DFT results

Ca1 Cd1 Mg2 Se4 (Cm), +3% biaxial strain in the (001) plane | DFT (r2SCAN) | longest center-to-vertex distance in the Mg coordination polyhedron: 2.677 angstrom | (001) out-of-plane strain: -3.901 %
Ge2 Mg1 N4 Sn1 (Cm), at 10 GPa | DFT (r2SCAN) | longest center-to-vertex distance in the Mg coordination polyhedron: 2.111 angstrom | volumetric change: -7.492 %
Mg1 Pd3 (Cmmm), -1.2% uniaxial strain along [001] | DFT (PBE) | longest center-to-vertex distance in the Mg coordination polyhedron: 2.912 angstrom | average Poisson strain: 0.461 %
Mg2Cd2Se3Te (Cm), +1.2% biaxial strain in the (001) plane | DFT (PBE) | longest center-to-vertex distance in the Mg coordination polyhedron: 2.818 angstrom | (001) out-of-plane strain: -1.454 %